Computed values

1. Ti5ZnSb2 (I4/mcm), (1 0 0) surface, 10.4 Å film: LDA (remark: doubtful: it includes the strain energy of another functional's geometry) surface energy per unit area 1.83 J m-2
2. Sr2Ti2As2OF2 (I4/mmm), (1 0 0) surface, 8.0 Å film: r2SCAN+SOC surface energy per unit area 1.12 J m-2